First-principles data

r2SCAN run on InGaZnO4 in a low-density amorphous state at 5.24 g/cm³, Zn atom (bonded to 5 O; to 4 O without the defect; 3.52 Å from the defect) at an O vacancy holding one H (charge -1; as H on metal; the missing O was bonded to 2 In and 1 Zn; nearest metals In at 1.5 Å, In at 1.8 Å, Zn at 2.1 Å, Ga at 3.3 Å and Zn at 3.5 Å) (remark: such values missed their lab check; a learned potential made the glass; it may ionize in a larger cell; metals trap two of the electrons, and in HSE06 such forms are almost never as stable as charge +1) finished: ⁶⁷Zn quadrupolar coupling constant C_Q = -23.8 MHz, quadrupolar asymmetry = 0.88
r2SCAN run on cubic strontium titanium oxide in Pm-3m, No. 221, cleavage on the (110) plane, cubic perovskite, stepped cleavage in a 5.52 × 7.81 Å surface cell (remark: not checked against measurements; in r2SCAN the structure is unstable, or nearly so, even before it's strained; may depend on the slab's thickness) finished: relaxed work of separation W_sep for the lowest-energy structure found with r2SCAN (both surfaces combined) = 2.47 J/m2
HSE06 (partly with r2SCAN force constants) + T-matrix run on wurtzite gallium mononitride in P63mc, No. 186, substitutional Ta impurity at the Ga site (TaGa), charge state +2 (remark: not checked against measurements; the defect's scattering is probably a little low; a charged defect's resonance can depend on the cell's size; from a small supercell, whose images affect the defect strongly) finished: lowest resonance frequency in phonon scattering from the phase shifts, including broad resonances = 3.6 THz
HSE06 on r2SCAN+rVV10 geometries run on polar orthorhombic (Pca21) HfO2 with Al on 6.25% of the cation sites and Ta on 6.25% of the cation sites, biaxially strained (0%) (001) film, single Hf28Al2Ta2O64 SQS, coherent polarization reversal through the tetragonal structure (remark: the tetragonal structure is distorted) finished: calculated band gap (at the transition state) = 5.56 eV
PBEsol run on (0001)-oriented β-Si3N4 with 6.0 NH2 and 6.0 NH surface species per nm², band of the C-C stretch of CH3 bonded to C (mixed with the rock of CH3 bonded to C; the 2nd highest in wavenumber of 3 such; 2 modes per cell) at the reacting site after the step N-H* + Mo(NtBu)2(NMe2)2 → N-Mo(NtBu)2(NMe2)* + HNMe2, slab model with a cell area of 1.5 nm² (remark: not checked against measurements; the product may have lower forms) finished: per-cell infrared absorption intensity for light polarized normal to the surface = 3.8 km/mol
HSE06 run on SiO2 on Si0.75Ge0.25(110) with the in-plane lattice parameter of the Si0.75Ge0.25 fixed to that of Si, Si dangling bond (backed by three Si, a centre of the Pb family) with added O near the interface, located in Si0.75Ge0.25, interface 2 at a distance of 0.8 Å (remark: one site in one model; the site was built around H, so may be tight; a lower structure may be missing; the passivant also bonds to other atoms; the defect moves or rebonds away from this site; not checked against measurements) finished: ΔE(passivation) with O2 molecules as the source or sink of atoms, for εF at midgap in Si0.75Ge0.25 (negative values exothermic) = -3.02 eV, passivation reaction energy (negative if exothermic) from H2O, releasing H2 (Fermi level at mid-gap of Si0.75Ge0.25) = -0.40 eV
r2SCAN on HSE06 geometries run on rutile germanium oxide, substitutional Cu impurity at the Ge site (CuGe), charge -2, spin 1/2, about C2h symmetry, nucleus: O with 2 Ge at 1.80 to 1.81 Å and 1 Cu at 2.00 Å, 2.0 Å from the atom with the most spin, mean of 2 alike (remark: in a test radical the isotropic part was over 25% off the all-electron value) finished: ¹⁷O hyperfine coupling (Axx + Ayy + Azz)/3 = -35.7 MHz, ¹⁷O anisotropic hfi parameter (A∥ − a)/2 = -8.03 MHz
r2SCAN run on amorphous gallium-zinc oxide (1:5 Ga:Zn), Zn atom (bonded to 3 O; to 4 O without the defect; 2.53 Å from the defect) at an O vacancy (charge +2; the missing O was bonded to 1 Ga and 3 Zn; nearest metals Zn at 2.3 Å, Zn at 2.4 Å, Zn at 2.5 Å, Ga at 3.1 Å and Zn at 3.4 Å) (remark: not checked against measurements; a learned potential made the glass; includes a lasting rearrangement of the glass; without the cell's charged background, about 0.2 eV higher per unit of positive charge; with the core hole its sign may differ) finished: initial-state zinc 1s core-electron binding energy minus its mean value in the film without defects = 0.76 eV, initial-state Zn 1s core-level binding energy shift relative to the same atom in the defect-free structure = 0.98 eV
r2SCAN run on amorphous multicomponent oxide with In, Ga and Zn cations in a mole ratio of 2:1:2, H atom (neighbours Zn at 1.61 Å (which has 3 O), Ga at 1.84 Å (3 O); nearest O at 2.48 and 2.54 Å) at an O vacancy holding one H (charge -1; as H on metal; the missing O was bonded to 1 In, 1 Ga and 1 Zn; nearest metals Ga at 1.5 Å, Zn at 1.9 Å, In at 2.0 Å, Zn at 3.4 Å and Zn at 3.7 Å) (remark: such values missed their lab check, which had only other elements; a learned potential made the glass; it may ionize in a larger cell; metals trap two of the electrons, and in HSE06 such forms are almost never as stable as charge +1) finished: ²H quadrupole coupling C_Q (eQV_zz/h) = 0.062 MHz, quadrupolar asymmetry = 0.41
HSE06-D3(BJ)//r2SCAN+rVV10 run on bulk CuBr in F-43m, etch reaction CuBr(s) + NH3(g) → CuBr(NH3)(g) (remark: only r2SCAN+rVV10 has a lab check's verdict) finished: energy of the overall reaction per atom removed = 0.82 eV
r2SCAN+rVV10 run on bare Cu(110), reaction SiH2Cl2 → SiH2Cl* + Cl* (dissociative adsorption), 1.08 nm² cell (remark: this method missed its lab check on barriers; a lower path may exist) finished: activation barrier from the adsorbed state = 0.05 eV, ETS relative to separated reactants = -1.33 eV, Ea,overall (largest energy increase from any state to a later one) = 0.05 eV
PBEsol ΔSCF on r2SCAN+rVV10 geometries run on pristine TiN(100), C atom (bonded to H, 2 C and Hf; one of 10 alike) of intact adsorbed HfCp2Cl2, adsorption density 0.86 nm⁻² (remark: its lab check passed, but had no case like this; the hole is probably overscreened in this small cell; a charge-transfer final state, so the main line may lie higher) finished: C 1s BE (vs. EF, one-point calibration to experiment) = 285.42 eV
r2SCAN run on monoclinic zirconium oxide in P21/c, No. 14, Ge-La pair (GeZr–LaZr), charge-state-specific ground-state geometry (remark: the pair may not be bound; not checked against measurements) finished: trace of the relaxation volume tensor for q = -3, EF at the VBM = 30.4 Å³, relaxation volume (charge state -3, electron reservoir at the CBM) = 30.0 Å³, formation energy shift per percent of tensile biaxial (001) strain, q = -3, at EF = EV = -334 meV/%, ∂E_form/∂ε for [100] uniaxial loading with free lateral relaxation, tensile strain positive, charge -3, Fermi energy at the VBM = -263 meV/%
PBEsol with a finer k-mesh on r2SCAN+rVV10 geometries run on a shorted capacitor of polar (Pca21) Hf0.5Zr0.5O2 (001) between Ti-ended TiN(111) electrodes, 8 cation planes thick, ordered alloy, rock-salt TiN strained to fit the film, abrupt single-domain model, polarization counted from cubic fluorite, with Mo in place of the metal of the electrode's first plane at its top interface, polarized away from the top interface (remark: the same calculation in HSE06 missed its lab check; the film became distorted at an interface) finished: electron barrier height for polarization directed away from the interface = 1.15 eV, electron SBH at the interface on the head side of the polarization vector = 0.31 eV, p-type SBH (polarization away from the interface) = 2.85 eV, p-type SBH (polarization into the interface) = 3.69 eV
LAK on r2SCAN geometries run on InGaZnO4 (R3m) with W on 4% of the In sites (4.9×10²⁰ cm⁻³), crystal with Ga and Zn in separate layers, periodic array of neutral dopants, at the undoped r2SCAN lattice, site symmetry 3m, no spin-orbit coupling (remark: not checked against measurements; dopant states pin the Fermi level, so the carrier count is an estimate) finished: mean energy of the second-lowest majority-spin W d level in the conduction band relative to the VBM = 2.56 eV, lower band edge of the next-to-lowest majority-spin W d level inside the conduction band, above EV = 2.55 eV, top of the second-lowest majority-spin W d level in the conduction band above the valence band edge = 2.57 eV, fractional occupancy of the second-lowest W d-derived level in the conduction band, majority spin = 70 %, W character of the second-lowest majority-spin W d resonance in the conduction band = 75 %
optB88-vdW//rev-vdW-DF2 run on reaction SiCl* + H* → HCl* + Si* on Si-terminated tetragonal WSi2(112) precovered with 14.5 O per nm², periodic surface cell of 1.24 square nanometres (remark: the same calculation in rev-vdW-DF2 missed its lab check on clean surfaces' barriers; the surface itself rearranges; the layer rearranges into a higher form than its reference, and a lower one may exist; the layer rearranges into a lower form than its reference; the layer has a lower arrangement that the search missed; the barrier may be too high, as the path starts above the reactants' lowest state; may include a further rebuilding of the surface) finished: activation energy relative to the separately adsorbed reactants = 2.21 eV
optB86b-vdW on r2SCAN geometries run on RuSi in Pm-3m, Ag on Ru's site (remark: not checked against measurements; may not be converged with the cell's size) finished: solution energy of Ag relative to bulk Ag and bulk Ru = 3.66 eV
r2SCAN run on monoclinic tungstic oxide in P21/c, No. 14, substitutional Pt impurity at the W site (PtW) (remark: this charge state isn't settled) finished: r_min(Pt–O), charge state q = -1 = 1.89 Å, Pt off-site displacement, q = -1 = 0.20 Å, r_min(Pt–O), charge state q = -2 = 1.94 Å, Pt off-site displacement, q = -2 = 0.20 Å
r2SCAN run on amorphous indium-gallium oxide (2:1 In:Ga), O atom (bonded to 2 In and 2 Ga; to 1 In and 2 Ga without the defect; 2.36 Å from the defect) at an O vacancy holding one H (charge -1; as H on metal; the missing O was bonded to 3 In and 1 Ga; nearest metals In at 1.9 Å, Ga at 2.1 Å, In at 2.1 Å, In at 2.6 Å and In at 3.3 Å) (remark: such values missed their lab check; a learned potential made the glass; the structure isn't a minimum in HSE06; it may ionize in a larger cell; metals trap two of the electrons, and in HSE06 such forms are almost never as stable as charge +1) finished: ¹⁷O quadrupole coupling constant (C_Q) = 1.97 MHz, quadrupolar asymmetry = 0.76
r2SCAN on r2SCAN+rVV10 geometries run on unsupported (0001) nanosheet of 6 cation layers taken from the wurtzite polymorph of ZnO (P6_3mc), 2×2 lateral cell of 36 Å², positive face decorated with OH⁻ and negative face with H⁺, 4 per face per cell (remark: not checked against measurements; unsure, as the film's gap is nearly or fully closed in r2SCAN+rVV10; without spin, though a triplet is lower in r2SCAN+rVV10; includes the effect of the field from its faces' net charge) finished: surface excess energy per unit area relative to the parent crystal and gaseous H2O at 0 K, averaged over both sides = 1.171 J/m2, formation energy from bulk wurtzite (P63mc) and free H2O molecules at 0 K = 220.3 meV per cation
r2SCAN run on β-Ga2O3 in C2/m, Fe on Ga's site next to interstitial Li, in its lowest form at each charge (remark: the supercell may bias an open shell's anisotropy; not checked against measurements) finished: dE_f/dε for biaxial strain in the (001) plane, tension positive, q = 0 = -216 meV/%, slope of defect formation energy vs. axial tensile strain, uniaxial stress in the [100] direction, q = 0 = -105 meV/%
PBEsol on HSE06 geometries run on hexagonal La2O3 in P-3m1, Al on La's site next to Zr on La's site, charge 0, spin 1/2, about Cs symmetry (remark: this charge is never the stable one) finished: spin population summed over all Al atoms = 0.01 electrons, spin population summed over all La atoms = 0.24 electrons, spin population summed over all O atoms = 0.36 electrons, spin population summed over all Zr atoms = 0.39 electrons
HSE06 run on cubic yttrium(III) oxide in Ia-3, No. 206, Zr-H pair (Zr_Y–H_i), charge -1, spin 1/2, on the Y site with 6 O at a mean 2.28 Å, about C1 symmetry, nucleus: O with 1 Zr at 2.15 Å and 3 Y at 2.26 to 2.36 Å, 2.15 Å from the atom with the most spin finished: p-orbital spin population in the atom's PAW sphere = 0.011 electrons
r2SCAN run on amorphous gallium-zinc oxide (2:1 Ga:Zn), Ga atom (with a share of the trapped electrons; neighbours O at 1.83, 1.83 and 2.00 Å; nearest metal Ga at 2.42 Å; 1.48 Å from the defect) at an O vacancy with one H 3.6 Å away (charge -1; as H on metal; the missing O was bonded to 2 Ga and 1 Zn; the metals nearest to the vacant site are Ga at 1.5 Å, Ga at 1.6 Å, Zn at 2.1 Å, Ga at 3.2 Å and Ga at 3.2 Å) (remark: a learned potential made the glass; metals trap two of the electrons; includes a lasting rearrangement of the glass) finished: Δns in the atomic sphere relative to the same atom without the defect = 0.09
r2SCAN run on ordered Hf0.5Zr0.5O2 in Pc, No. 7, substitutional Al impurity at the Zr site (AlZr), spin-polarized, total moment 2 μB at charge state +1 and 1 μB at charge state 0 (remark: the same atoms are lower as another defect; one charge would lose its carrier to a band) finished: mass-weighted displacement ΔQ between charge states +1 and 0 = 2.49 amu^½ Å, largest single-atom relaxation between charge states +1 and 0 = 0.13 Å
r2SCAN+rVV10 run on (11-20)-oriented AlN surface, otherwise free of adsorbates, reaction C2H5* + H* → C2H6(g) (recombinative desorption) at two bonded surface atoms (Al-C2H5 and N-H), computational cell spanning 1.07 nm^2 (remark: this method missed its lab check on barriers) finished: barrier height ΔE‡ = 1.53 eV
r2SCAN run on Al2Sc in Fd-3m, free-standing 1.83 nm thick (100) film, 19 atomic layers, both faces Al-terminated (remark: not checked against measurements) finished: energy per atom relative to the bulk crystal at 0 K (excess atoms referenced to Al metal) = 0.172 eV atom⁻¹, excess energy normalised by nominal surface area (T = 0 K, extra atoms referred to aluminum metal) = 1.40 J/m2
ωB97M-V//r2SCAN+rVV10 run on adsorbed NH2 on a bare α-Al2O3 (1-102) surface, molecular adsorbate, areal density 0.82 nm⁻² (remark: not checked against measurements) finished: Ead (negative values indicate attraction to the surface) = -1.46 eV
ωB97M-V/C-PCM//B3LYP-D4 run on breaking of the Si-N bond of the SiN_x model cluster SiF3-N(SiH3)2 by the H3PO4/H3O⁺ pair in water, associative reaction path, 1 M etchant as a preformed complex, 3 added explicit waters (remark: this method missed its lab check) finished: Gibbs free energy of the reactant complex relative to the separated reactants at 25 °C = 45.1 kJ/mol, Gibbs energy of activation Δ‡G for TS1 measured from the isolated reactants (formation of the Si-O bond, 25 °C) = 54.0 kJ/mol, Gibbs free energy of the first intermediate (adduct) relative to the separated reactants at 25 °C = 52.0 kJ/mol, free energy of the hydrogen-transfer transition state TS2 with respect to the isolated reactants at 25 °C = 53.2 kJ/mol, Gibbs free energy change from the separated reactants to the second intermediate, an adduct, at 25 °C = 36.6 kJ/mol, Gibbs free energy of TS3 (Si-N bond cleavage) relative to the separated reactants at 25 °C = 50.8 kJ/mol
ωB97M-V/SMD//B3LYP-D4 run on Si nitride Si-N bond cleavage by OH⁻ (Si(OH)3-NHSiH3 cluster, aqueous phase), associative pathway, 2 additional explicit waters, etchant concentration 1 mol/L (remark: this method missed its lab check; the change with temperature is unreliable; ωB97M-V's Si-N barriers are far below those from measured etch rates) finished: effective activation Gibbs energy at 80 °C (maximum rise above the lowest preceding minimum, reactants included) = 55.1 kJ/mol, log10 of the per-bond transition state theory rate in s⁻¹ at 80 °C in 1 M etchant = 4.7
LAK on r2SCAN geometries run on amorphous In-Zn oxide (In:Zn = 1:2), O atom (bonded to 1 In and 3 Zn; 3.42 Å from the defect) at an O vacancy holding one H (charge +1; as H on metal; the missing O was bonded to 3 Zn; nearest metals Zn at 1.7 Å, Zn at 1.8 Å, Zn at 2.7 Å, Zn at 2.9 Å and Zn at 3.2 Å) (remark: such values missed their lab check; a learned potential made the glass) finished: ¹⁷O quadrupole coupling constant (C_Q) = -1.51 MHz
LDA run on Hf0.5Zr0.5O2:Ag (Pca2₁, 6.25% cation-site substitution, 4.69% of O sites vacant for charge balance), zero stress, one Hf15Zr15Ag2O61 special quasirandom structure (SQS) (remark: not checked against measurements) finished: calculated band gap (counting any defect levels) = 2.40 eV